Computed values

Compound & Symmetry & Case & Method & Remark & Result \\
\hline
InGaZnO4 & No. 10 & Zn vacancy defect (VZn), Ga and Zn ordered in rows, charge -1, spin 1/2, about Cs symmetry, nucleus: In with 6 O at 2.13 to 2.23 Å, 2.21 Å from the atom with the most spin, mean of 2 alike & PBEsol on HSE06 geometries & this charge is never the stable one & e²Qq/h of ¹¹⁵In 190 MHz; net spin within the atom's Voronoi cell -0.003 electrons \\
bixbyite In2O3 & No. 206 & interstitial N atom (N_i), charge 0, spin 1/2, about C1 symmetry, nucleus: In with 5 O at 2.11 to 2.21 Å and 1 N at 2.40 Å, 2.4 Å from the atom with the most spin & r2SCAN on HSE06 geometries & the sign means little, as η is near 1 & e²Qq/h of ¹¹⁵In 96.7 MHz \\